{"formula": "LaN2Ru", "sg": "P3121, no. 152", "xc": "MACE-MPA-0 (machine-learned potential)", "remark": "without LO-TO splitting", "ω_max(Γ) [cm-1]": 609}
{"formula": "Cu3InSe4Sr", "sg": "Ama2, no. 40", "xc": "SevenNet-l3i5 (machine-learned potential)", "remark": "without LO-TO splitting", "ω_max(Γ) [cm-1]": 217}
{"formula": "AgCuTi", "sg": "P6/mmm, no. 191", "xc": "PET-OMAD-S (machine-learned potential)", "remark": "without LO-TO splitting", "ω_max(Γ) [cm-1]": 274}
{"formula": "rock-salt NY", "case": "(110)-plane biaxial strain: +1.6%", "xc": "SOGGA", "remark": "without LO-TO splitting", "ω_max(Γ) [cm-1]": 200}
{"formula": "Cs4TiVF10", "sg": "C2/m", "xc": "MACE-MPA-0 (machine-learned potential)", "remark": "without LO-TO splitting", "ω_max(Γ) [cm-1]": 451}
{"formula": "YNbGe", "sg": "I4/mmm", "xc": "PET-MAD-S 1.6 (machine-learned potential)", "remark": "without LO-TO splitting", "ω_max(Γ) [cm-1]": 214}
{"formula": "Ni4PtRu", "sg": "C2/m, no. 12", "xc": "MACE-MPA-0 (machine-learned potential)", "remark": "without LO-TO splitting", "ω_max(Γ) [cm-1]": 221}
{"formula": "BeNa2Se3SiTe", "sg": "P1, no. 1", "xc": "PET-MAD-S 1.6 (machine-learned potential)", "remark": "without LO-TO splitting", "ω_max(Γ) [cm-1]": 498}
{"formula": "CoGeMn2", "sg": "P4/mmm, no. 123", "xc": "PBEsol", "remark": "without LO-TO splitting", "ω_max(Γ) [cm-1]": 316}
{"formula": "Ca2LuO6Ru", "sg": "P4/mmm, no. 123", "xc": "SevenNet-l3i5 (machine-learned potential)", "remark": "without LO-TO splitting", "ω_max(Γ) [cm-1]": 757}
{"formula": "Bi3InSe2Te4", "sg": "Imm2, no. 44", "xc": "PET-OMat-S (machine-learned potential)", "remark": "without LO-TO splitting", "ω_max(Γ) [cm-1]": 129}
{"formula": "Pd4Cu3Ga", "sg": "I4/mmm", "xc": "PET-MAD-S 1.6 (machine-learned potential)", "remark": "without LO-TO splitting", "ω_max(Γ) [cm-1]": 219}
{"formula": "CoNi9Pt2", "sg": "P4/mmm, no. 123", "xc": "MACE-MPA-0 (machine-learned potential)", "remark": "without LO-TO splitting", "ω_max(Γ) [cm-1]": 255}
{"formula": "GeSiO3", "sg": "P2/c", "case": "on the lattice of SnSiO3", "xc": "PBEsol", "remark": "without LO-TO splitting", "ω_max(Γ) [cm-1]": 1148}
{"formula": "CaF2-type NiSi2", "case": "(001)-plane biaxial strain: -1.5%", "xc": "WC", "remark": "without LO-TO splitting", "ω_max(Γ) [cm-1]": 351}
{"formula": "C6H28N6S6Pb2", "sg": "P-1", "xc": "PBEsol", "remark": "without LO-TO splitting", "ω_max(Γ) [cm-1]": 3318}